Computed values

compound	symmetry	system	method	remark	result
cubic Sc2O3	Ia-3	Si on Sc's site next to Si on Sc's site	HSE06	some electrons of Si_Sc–Si_Sc(-4) may be the host's own	metastable (3-/4-) CTL above the VBM 4.87 eV; metastable (3-/4-) CTL below the CBM 0.82 eV
RbTiBr₃(001)	P1̄	RbBr termination above 2 Br, from the bulk band edges	r2SCAN+U+rVV10	-	E_vac − E_VBM 4.16 eV
CdSiAs2	P-4m2	(001) surface, ending in half a plane of Cd over As	r²SCAN	-	Cd surface-atom displacement along the outward normal, referenced to the slab center -1.00 angstrom
BaGe2	Pnma	(101) surface, ending in Ge over BaGe3	r²SCAN	-	height of occupied surface states above the valence-band maximum (VBM) 0.15 eV; scalar surface stress ½ Tr f (positive if tensile) 0.1 N/m